Calculated properties

crystal	space group	functional	result
La₂Mg₁₆In	R3m	r2SCAN meta-GGA	nearest neighbours (Mg–Mg) 2.95 Å; nearest neighbours (Mg–In) 2.97 Å; nearest neighbours (La–In) 3.45 Å; nearest neighbours (La–Mg) 3.59 Å
La₄PtSe₃	Cmmm	r2SCAN+rVV10	nearest neighbours (La–Pt) 2.92 Å; nearest neighbours (La–Se) 3.02 Å
Sr2PdZn3Ge4	P-4m2	r2SCAN meta-GGA	nearest neighbours (Zn–Ge) 2.51 Å; nearest neighbours (Pd–Ge) 2.56 Å; nearest neighbours (Sr–Zn) 3.34 Å
C₁₃H₁₂O₂	P1̄	r2SCAN+rVV10	nearest neighbours (H–O) 0.98 Å; nearest neighbours (C–H) 1.08 Å; nearest neighbours (C–O) 1.24 Å; nearest neighbours (C–C) 1.35 Å
Ba₂InNpS₆	P2₁/c	r2SCAN+rVV10	nearest neighbours (Np–S) 2.58 Å; nearest neighbours (In–S) 2.59 Å; nearest neighbours (Ba–S) 3.16 Å
LaRhPdGe₂	P4/nmm	r2SCAN meta-GGA	nearest neighbours (Rh–Ge) 2.49 Å; nearest neighbours (Pd–Ge) 2.53 Å; nearest neighbours (La–Pd) 3.25 Å
Y₃ZnN	Cmcm	r2SCAN meta-GGA	nearest neighbours (Y–N) 2.43 Å; nearest neighbours (Y–Zn) 2.96 Å
RbAgScCl₆	C2	r2SCAN+rVV10	nearest neighbours (Sc–Cl) 2.41 Å; nearest neighbours (Ag–Cl) 2.46 Å; nearest neighbours (Rb–Cl) 3.22 Å
Sc₅MgP₆	C2/m	r2SCAN meta-GGA	nearest neighbours (Sc–P) 2.63 Å; nearest neighbours (Mg–P) 2.69 Å
ZrTi2Mn	P4/mmm	r2SCAN meta-GGA	nearest neighbours (Ti–Mn) 2.55 Å; nearest neighbours (Zr–Zr) 3.03 Å
CuP₂Se	Pbca	r2SCAN+rVV10	nearest neighbours (P–P) 2.21 Å; nearest neighbours (Cu–P) 2.25 Å; nearest neighbours (P–Se) 2.29 Å
Eu₂VO₄(CO₃)	P1̄	r2SCAN meta-GGA	nearest neighbours (C–O) 1.28 Å; nearest neighbours (V–O) 1.68 Å; nearest neighbours (Eu–O) 2.41 Å